Calculated properties

Bi₂Se₂S in R3̄m by HSE06+D3 → E_form -0.4 eV per atom
HgK₄P₂ in R3̄m by HSE06+D3 → E_form -0.4 eV per atom
In₂CuAsS₂ in I4̄m2, temperature: 300 by HSE06 hybrid DFT → lattice thermal conductivity (LTC) along the highest-LTC direction, HSE06-BTE, 300 K 6.89 W/(m·K), κ_L,avg (300 K, isotopically pure, BTE, HSE06) 6.51 W/(m·K), four-phonon scattering rate normalized to the total rate for heat-carrying phonons at room temperature (BTE at the HSE06 level) 18.4 %, Λ_50 at room temperature (phonon BTE, HSE06) 165.9 nm, κ_L along a at room temperature (HSE06, BTE) 6.89 W/(m·K), bb component of the lattice thermal conductivity tensor at room temperature (BTE with HSE06 force constants) 6.89 W/(m·K)
CrUO4 in Pbcn by r2SCAN meta-GGA → phonon mean free path at which the normalized cumulative κ_L reaches 0.5 (BTE with r2SCAN, T = 300 K) 63.6 nm, four-phonon contribution to the total scattering rate of heat-carrying phonons at room temperature (BTE, r2SCAN) 2.4 %
tetragonal lanthanum vanadate by r2SCAN meta-GGA → calculated density 4.62 g/cm^3, energy relative to the most stable decomposition products -172 meV per atom, cohesive energy E_c 6.61 eV per atom
SrSc2F8 in C2/m by r2SCAN meta-GGA → calculated density 4.31 g/cm^3, energy relative to the most stable decomposition products 14 meV per atom, cohesive energy E_c 5.77 eV per atom
VZn₂O₄ in Imma by Meep, on r2SCAN with the gap of HSE06 → ER of the wire-grid polarizer (WGP) at 193 nm 17.7 dB, optical transmission through the wire-grid polarizer (WGP) at 193 nm 41 %
SnCoFe₄ in P4/mmm by r2SCAN meta-GGA → maximum on-site magnetic moment 2.93 μB, μ_0M_s 0.00 T, absolute value of the spin polarization at E_F 0.00 %, energy gain of the FM state over the most stable alternative spin configuration -6 meV per magnetic atom
In₃Co₂Zr₃ (112̄0) surface in P6̄2m by r2SCAN meta-GGA → surface energy per unit area 1.6 J m⁻²
rutile MnF2 in P42/mnm by r2SCAN meta-GGA → calculated density 3.95 g/cm^3, energy relative to the most stable decomposition products -158 meV per atom, cohesive energy E_c 4.55 eV per atom; vs experiment: density 3980 kg/m³ (tetragonal, 298 K), cohesive energy 294 kcal/mol, or 4.25 eV per atom (total bonding energy per mole of formula units)
ZrPbO₄ (1 1 1) surface in P2/c by r2SCAN+rVV10 → surface energy per unit area 1.3 J m⁻²
magnesium tetraphosphide in P2₁/c by r2SCAN meta-GGA → E_form -0.4 eV per atom